Calculations on KSiAsTe in Pca2$_1$, #29 with r2SCAN meta-GGA yield a formation energy from the elements of -0.54 eV per atom. With r²SCAN+U, we obtain for BeCr2O4 in Pnma a formation energy from the elements of -2.58 eV per atom. Calculations on SiC in P-3m1 with r2SCAN meta-GGA yield a formation energy from the elements of -0.10 eV per atom. Experimentally, SiC (phase not stated) has a formation enthalpy of -66.98 kJ/mol, or -0.3471 eV/atom (298 K). With r2SCAN meta-GGA, we obtain for Fe$_2$CoNi in Pmmm, #47 a formation energy from the elements of -0.09 eV per atom. With r2SCAN meta-GGA, we obtain for Ca$_2$LuSe$_2$S in P-3m1, #164 a formation energy from the elements of -2.19 eV per atom. Calculations on NaCaCu$_2$O$_4$ in I4/mmm, #139 with r2SCAN meta-GGA yield a formation energy from the elements of -1.48 eV per atom. Calculations on Mg$_2$SnGeN$_4$ in Pc, #7 with r2SCAN meta-GGA yield a formation energy from the elements of -0.61 eV per atom. Calculations on NaZnSnSb in P212121 with r2SCAN meta-GGA yield a formation energy from the elements of -0.25 eV per atom.